Ca2Zn2GeSn (space group P-6m2) was studied in DFT-PBEsol (remark: without LO-TO splitting), where its highest zone-center phonon frequency equals 229 cm⁻¹.
orthorhombic ordered ZrMoAl0.75Ga0.25 (space group Amm2) ((001) biaxial strain, ε = -2.4%) was studied in PET-OMat-S (machine-learned potential) (remark: without LO-TO splitting), where its highest zone-center phonon frequency equals 374 cm⁻¹.